- O vacancy with extra SH, near the a-Al2O3/a-InGaZnO4 interface, 0.2 Å deep in a-InGaZnO4, measured from interface 1: HSE06 (remark: one site in one model; the passivant doesn't stay bonded at the defect; its depth differs with its charge; this method missed its lab check) 33S isotropic hyperfine interaction at the main spin-bearing atom, charge state +4 30.3 MHz
- SiO2 (P3121), (10-10) face, α-quartz structure, 17.0 Å slab, a corrugated cut whose sides interlock by 1.15 Å, with O outermost on both sides, reconstructed in a cell of 7.31 × 7.31 Å at 96°, on one of the slab's two faces, for the O atom 1.16 Å below the outermost atom: r2SCAN (remark: the slab may have begun to change phase, so it may depend on the thickness; may depend on the slab's thickness) q_Bader -1.63 e, shortest oxygen-silicon distance 1.627 Å
- ordered AlSb0.75As0.25 (P-43m), Pd on the Al site, ordered alloy: DD-RSH-CAM (remark: spin-orbit coupling matters here, and is left out; less sure for a partly filled d or f shell) (1+/0) thermodynamic transition level above the valence band edge 0.24 eV, (1+/0) thermodynamic transition level below the conduction band edge 1.23 eV, (0/1−) thermodynamic transition level above the valence band edge 0.63 eV, (0/1−) thermodynamic transition level below the conduction band edge 0.84 eV
- product complex of the gas-phase protolysis Co(Me-amd)2 + HCOOH → Co(Me-amd)(HCOO) + HMe-amd, quartet; HMe-amd: N,N'-dimethylacetamidine, Me-amd: N,N'-dimethylacetamidinate: PW6B95-D3(BJ)//ωB97X-D3(BJ) (remark: not checked against measurements) 298 K enthalpy referenced to the isolated reactants -125.7 kJ mol⁻¹
- the reaction TiCpCl3* → TiCl3* + (Cp)* on Al-terminated γ-TiAl(110) precovered with 19.0 Ti per nm², 1.37 nm² cell: RPBE//rev-vdW-DF2 (remark: the barrier may be far too high, as the path may not begin at the reactant's lowest pose; the surface itself rearranges; the layer rearranges into a lower form than its reference; the path may rise further; only an estimate, as no saddle converged) transition-state energy relative to the gas-phase reactant -3.55 eV
- Si (P63/mmc), hexagonal-diamond structure, in tension along [0001], other stresses relaxed: r2SCAN (remark: this method missed its lab check) ideal tensile strength (first maximum of the true stress) 21.4 GPa, normalised ideal strength σid/E 0.098
- Ru (P63/mmc), (0001) cleavage through a layer of substitutional Pb on Ru sites, 1 Pb per 4 primitive in-plane unit cells (planar density 3.95 × 10¹⁴ cm⁻²), electrically neutral cell, cleaved between layers initially 2.13 Å apart, Pb on the relaxed fracture surface: r2SCAN (remark: r2SCAN probably overstates the clean faces' magnetism) net Bader charge of lead 0.28 e, shortest lead-ruthenium distance 2.877 Å, z(Pb) − z(topmost host atom) 0.98 Å
- first transition state in the aqueous cleavage of the Si-O bond of Si(NH2)2(OH)-OSiH3 (a cluster model of silicon oxynitride) by F⁻ with NH4⁺, 3 further explicit waters, etchant at 1 mol/L, its parts already together, associative path; at this point: Si-O forms and H transfer: B3LYP-D4/C-PCM length of the Si–O bond to the leaving group 1.621 Å, abs(ν_imag) 60 1/cm, Si-O distance (forming bond) 2.966 Å, angle between the incoming and leaving groups at the reaction center 79 °
- Al on Ga's site near the interface of amorphous HfO2 on amorphous InGaZnO4, 2.9 Å into the amorphous InGaZnO4 from interface 1: r2SCAN (remark: one site in one model; a metastable level in HSE06; the glass itself may hold the carrier; the same calculation in HSE06 missed its lab check) thermodynamic transition level ε(+1/0) relative to the valence band maximum of amorphous InGaZnO4 0.37 eV
- rutile GeO2 (P42/mnm), vanadium (V, which isn't a vacancy) on Ge's site, charge 0, spin 1/2, about D2h symmetry, nucleus: O with 2 Ge at 1.87 to 1.90 Å and 1 V at 1.91 Å, 1.91 Å from the atom with the most spin, mean of 4 alike: r²SCAN on HSE06 geometries ¹⁷O NQCC 4.77 MHz, atomic spin population (Voronoi partitioning) -0.001 electrons
- BeSe (F-43m), in tension along [111], other stresses relaxed: HSE06 on r²SCAN geometries (remark: the same calculation in r2SCAN missed its lab check) estimated ideal tensile strength σ_ideal at the r2SCAN peak-stress strain 13.2 GPa
- bare (10-10) face of AlN, F atom (bonded to C, and to Al of the surface) of intact adsorbed hexafluorobutadiene, surface coverage 1.08 nm⁻²: r²SCAN on r²SCAN+rVV10 geometries (remark: at best metastable, as a reacted form is lower) ground-state QTAIM charge of F -0.72 e, atoms-in-molecules (AIM) charge on F with the core vacancy present and its charge counted -0.03 e, adsorbate Bader electron gain in the core-hole state (overstates charge transfer) 0.19
- GaN, vacant N site adjacent to P on the N site, net spin moment: 0 μB for charge +3, 1 μB for charge +2: r2SCAN (remark: one charge is never the lowest (negative U); one charge would lose its carrier to a band; this method missed its lab check) (3+/2+) thermodynamic transition level above the valence band edge -0.09 eV, (3+/2+) thermodynamic transition level below the conduction band edge 2.46 eV
- the second transition state in the aqueous cleavage of the Si-N bond of Si(NHSiH3)2(NH2)-NH2 (a cluster model of silicon nitride) by H3PO4 with H3O⁺, 3 further explicit waters, etchant at 1 mol/L, its parts already together, associative path; at this point: Si-N breaks: ωB97M-V/SMD//B3LYP-D4 WBI(Si–N_leaving) 0.09, IAO-derived charge of the silicon center 1.80 e, IAO charge on the leaving N -0.86 e
- baddeleyite-type HfO2, Rh on the Hf site, charge -2, spin 1/2, about C1 symmetry, nucleus: O with 2 Hf at 1.99 to 2.09 Å and 1 Rh at 2.02 Å, 2.02 Å from the atom with the most spin: DD-PBE0 on HSE06 geometries ¹⁷O A_iso -3.62 MHz, anisotropic part b of the ¹⁷O hyperfine interaction (A∥ = a_iso + 2b) -0.62 MHz, ¹⁷O NQCC -3.29 MHz, atomic spin population (Voronoi partitioning) -0.001 electrons
- layered hexagonal ZnO with Zr donors on 4.17% of the cation sublattice and compensating metal-site vacancies on 4.17% of it, flat layers imposed, zero stress, one Zn44Zr2O48 special quasirandom structure (SQS): r²SCAN+rVV10 average Bader charge of Zn 1.31 e, average Bader charge of Zr 2.56 e, average Bader charge of O -1.31 e